Calculated properties

With one-shot HSE06 on r2SCAN+rVV10 orbitals and geometries, we obtain for a free-standing (101) film of 5 cation layers cut from tetragonal (P42/nmc) HfO2 (indexed on a 3.6 × 3.6 × 5.2 Å cell, at -1.5% biaxial strain, bare) (remark: not checked against measurements; the k-mesh can miss a band edge) an ionisation energy (mean of both faces) of 8.07 eV, an EA (average of both surfaces) of 2.06 eV and a calculated bandgap (counting any surface states) of 6.0 eV.